First-principles data

Formula & System & Functional & Remark & Result \\
\hline
the reaction HCl* → Cl* + H* on Ni/Si-terminated NiSi(010) (axes b < a < c) & - & harmonic transition-state theory on RPBE//rev-vdW-DF2 & - & log10 of the reverse reaction rate per site in s⁻¹ at unit coverages and 300 °C -0.3; log10 γ at 300 °C, γ = reaction probability per gas-surface collision -4.4 \\
CH3CCH2(ads) → CH3CCH(ads) + H(ads) on the Mo(110) surface & - & harmonic transition-state theory on optB88-vdW//rev-vdW-DF2 & the same calculation in rev-vdW-DF2 missed its lab check on barriers; no saddle, as the path falls straight to the products & log10 of the reverse reaction rate per site in s⁻¹ at unit coverages and 300 °C 2.2 \\
reaction I2* → 2 I* on Si-terminated NiSi2(111) & - & harmonic transition-state theory on RPBE//rev-vdW-DF2 & no saddle was found on the path & log10 of the reverse reaction rate per site in s⁻¹ at unit coverages and 300 °C -1.6; log10 γ at 300 °C, γ = reaction probability per gas-surface collision 0.0 \\
the reaction NH3* + F* → NH2* + HF* on W(110) & - & harmonic transition-state theory on RPBE//rev-vdW-DF2 & - & log10 of the reverse reaction rate per site in s⁻¹ at unit coverages and 300 °C 8.3 \\
Si* + MoI4* → SiI* + MoI3* on Si-terminated tetragonal MoSi2(112) & - & harmonic transition-state theory on rev-vdW-DF2 & this method missed its lab check on barriers; the surface itself rearranges; a lower path, on which other bonds change too, may exist & log10 of the reverse reaction rate per site in s⁻¹ at unit coverages and 300 °C -7.2 \\
decomposition of adsorbed AlH(N(CH3)3) into adsorbed Al(N(CH3)3) and an adsorbed H atom on Pt(111) & - & harmonic transition-state theory on RPBE//rev-vdW-DF2 & the saddle is mainly another motion than the bond's breaking & log10 of the reverse reaction rate per site in s⁻¹ at unit coverages and 300 °C 5.9 \\
CH3NH2(ads) → CH3NH(ads) + H(ads) on Al-terminated Al3Ta(110) & - & harmonic transition-state theory on optB88-vdW//rev-vdW-DF2 & the same calculation in rev-vdW-DF2 missed its lab check on barriers; a lower minimum than the products' lies just after the saddle & log10 of the reverse reaction rate per site in s⁻¹ at unit coverages and 300 °C 1.6 \\
reaction Al(CH3CH(CH2)CH3)3Cl* + ScCp2* → Sc(CH3CH(CH2)CH3)Cp2* + Al(CH3CH(CH2)CH3)2Cl* on Al/Sc-terminated Al3Sc(111) & - & harmonic transition-state theory on rev-vdW-DF2 & this method missed its lab check on barriers; a pose with a barely broken bond is lower & log10 of the reverse reaction rate per site in s⁻¹ at unit coverages and 300 °C -1.8 \\
SiClN(C(CH3)(NCH(CH3)2))(CH(CH3)2)* → SiN(C(CH3)(NCH(CH3)2))(CH(CH3)2)* + Cl* on the Ni-terminated δ-Ni2Si(100) surface (axes b < a < c) & - & harmonic transition-state theory on RPBE//rev-vdW-DF2 & the surface itself rearranges & log10 of the reverse reaction rate per site in s⁻¹ at unit coverages and 300 °C 5.0 \\
reaction Si(CH3)3(OC(CF3)(CHC(CF3)(O)))* → hfac* + Si(CH3)3* on Ru(0001) & hfac: hexafluoroacetylacetonate & harmonic transition-state theory on RPBE//rev-vdW-DF2 & - & log10 of the reverse reaction rate per site in s⁻¹ at unit coverages and 300 °C 0.1; log10 γ at 300 °C, γ = reaction probability per gas-surface collision -22.3 \\
the reaction SiICH2CHCH2* → CH2CHCH2* + SiI* on Si-terminated IrSi(011) (axes b < a < c) & - & harmonic transition-state theory on optB88-vdW//rev-vdW-DF2 & the same calculation in rev-vdW-DF2 missed its lab check on barriers; an adsorbate has partly split & log10 of the reverse reaction rate per site in s⁻¹ at unit coverages and 300 °C 6.4 \\
elementary step SiBr3I* + * → SiBr3* + I* on tetragonal WSi2(112) with Si termination & - & harmonic transition-state theory on optB88-vdW//rev-vdW-DF2 & the same calculation in rev-vdW-DF2 missed its lab check on barriers & log10 of the reverse reaction rate per site in s⁻¹ at unit coverages and 300 °C -0.7; log10 γ at 300 °C, γ = reaction probability per gas-surface collision 0.0 \\